formula; system; method; remark; segregation energy from a substitutional site in bulk Cu (negative if bound) [eV]
Ge at the Σ5 (310)[001] symmetric tilt grain boundary in fcc Cu; substituting for Cu 2.1 Å from the boundary plane, one solute atom per 0.81 nm²; r2SCAN; this method missed its lab check; -0.12